zinc-blende GeSi in F-43m, Ru on Si's site, ordered model, neutral by HSE06 (remark: from a small supercell, whose images affect the defect strongly) → Ru-Ge bond length (4 nearest Ge atoms) 2.38 Å, k_stretch(Ru–Ge) for the 4 nearest Ge atoms 9.9 eV/Å²
diamond-cubic Ge in Fd-3m, Ru on Ge's site, neutral by HSE06 (remark: from a small supercell, whose images affect the defect strongly) → Ru-Ge bond length (4 nearest Ge atoms) 2.38 Å, k_stretch(Ru–Ge) for the 4 nearest Ge atoms 9.6 eV/Å²